{"formula": "FeBi₂RuO₆", "sg": "R3", "xc": "PET-OMat-S (machine-learned potential)", "volume per atom [Å³ per atom]": 13}
{"formula": "CoMo", "sg": "R3̄m", "case": "-1.5% biaxial strain in the (0001) plane", "xc": "EAM (force field)", "volume per atom [Å³ per atom]": 14}
{"formula": "NiPdGeSi", "sg": "Pm", "case": "at 9 GPa", "xc": "DFT (LDA)", "average DOS within approximately ±0.4 eV of the Fermi level [states/eV per atom]": 0.272}
{"formula": "Ga₅PbP₄", "sg": "R3m", "xc": "SevenNet-0 (machine-learned potential)", "remark": "without LO-TO splitting", "highest-frequency Γ mode without LO–TO splitting [cm-1]": 322}